- (001)-(2×1) surface of Si, clean away from the reaction site, reaction SnH2* → SnH* + H* (decomposition of an adsorbed fragment; the group's H moves to a surface Si atom that is bonded to its site) bridging neighbouring atoms of two dimers in one row (Si and Si), in-plane supercell area 2.36 nm²: r2SCAN+rVV10 TS distance between the H and Si atoms that become bonded 2.28 Å, TS bond length of the Sn–H bond that is cleaved 1.83 Å, lower bound on the imaginary frequency of the transition state 327 cm⁻¹